DFT results

| Formula | Symmetry | System | Theory | Remark | E_vac − E_CBM [eV] |
|---|---|---|---|---|---|
| orthorhombic RbH₂OF(0 1 0) surface | No. 62 | 6.2 Å thick film | r²SCAN | - | 0.84 |
| tetragonal TaRuO₄(1 0 0) surface | No. 109 | 10.2 Å thick film | HSE | doubtful | 5.39 |
| GaAlSe₃ | - | two-dimensional crystal | BEEF-vdW | - | 4.54 |
| orthorhombic ZrSnS₄ | No. 31 | two-dimensional crystal, layer count 1 | rev-vdW-DF2 | - | 6.47 |